Simulation summary

Formula	Symmetry	Functional	Remark	Result
CuAu	Pmma	EAM (force field)	without LO-TO splitting	highest Γ-point phonon frequency 188 cm⁻¹
HfV2C2N	P3m1	TPSS	-	density of states within about 0.2 eV of the Fermi energy 0.373 states/eV per atom